Task: estimate the r²SCAN molecular dynamics result for one impact of a neutral 8 eV He atom on clean (100)-oriented tungsten surface (perpendicular impact on a slab at 0 K, lateral offsets of 1.86 and 1.91 Å from two uppermost W atoms, depth positive below the highest host atom and negative above) (remark: one trajectory, not a mean).
Answer: gain in potential energy (at 22.8 fs) 6.58 eV, gain in potential energy (at 26.6 fs) 5.98 eV, gain in potential energy (at 41.2 fs) 3.56 eV, gain in potential energy (at 49.7 fs) 1.02 eV, gain in potential energy (at 53.4 fs) 0.72 eV and gain in potential energy (at 60.7 fs) 0.69 eV

Task: estimate the transition-state theory on r²SCAN+rVV10 (no better than guessing on published processes) result for the initial uptake of tetraisopropoxohafnium after the inhibitor aniline (100 Pa; a layer with a one-molecule gap in each cell wherever it stays) on bare W(110) against amorphous Si3N4 having 4.3 NH2 and 4.3 NH sites per nm² (precursor pressure at the surface 10 Pa) (remark: this method missed its lab check on sticking probabilities; first steps on ideal surfaces, not a film's selectivity; one patch of a glass that a learned potential made; the slab has a lower form; this approach missed its lab check on selectivity; uptake on W(110) may be too high).
Answer: log10 of the uptake rate on W(110) over that on Si3N4 (150 °C) 0.0, log10 of the uptake rate on W(110) over that on Si3N4 (250 °C) 0.0 and log10 of the uptake rate on W(110) over that on Si3N4 (350 °C) 0.5